Simulation summary

Eu2InTaO6 in P2_1/c, monoclinic by DFT-r2SCAN → mean atomic volume 13.3 Å^3/atom
Rb2CuRhCl6 in C2/c by HSEsol → mean atomic volume 25.7 Å^3/atom